Computed values

Formula, Symmetry, Functional, Cell volume per atom [Å^3/atom]
SrSI, P21/c, rev-vdW-DF2, 30.6
SrAlH4Cl, P-1, r2SCAN meta-GGA, 18.7
Ti5Sn3C3, R3m, r2SCAN meta-GGA, 15.0
MgCd5As2Cl6, P-3m1, r²SCAN+rVV10, 25.8
aluminum antimonate, Pnc2, r²SCAN+rVV10, 10.0
RhSbO4, I41md, r²SCAN+rVV10, 11.1
Sc2Os, I4/mmm, GGA-PBE, 20.3
CaTb2Mg2Ni3, Cm, GGA-PBEsol, 20.0
Pb3ZnTiGe4O14, C2, r2SCAN meta-GGA, 13.7
Y2Fe2Br, P-6m2, r2SCAN meta-GGA, 21.9
ZrCu5Al7H, Cm, r2SCAN meta-GGA, 13.3
Co5Ir3P4, P-42m, r2SCAN meta-GGA, 12.4